Compound & Space group & Functional & Result \\
\hline
MnLi$_{2}$GeSe$_{4}$ & Pc & r²SCAN & convex hull distance ΔE$_{hull}$ 0.0 meV/atom; E$_{coh}$ 3.48 eV/atom; ρ$_{calc}$ 3.92 g/cm³ \\
Ni$_{2}$K$_{2}$TeO$_{6}$ & C2/m & HSE & calculated band gap 4.19 eV \\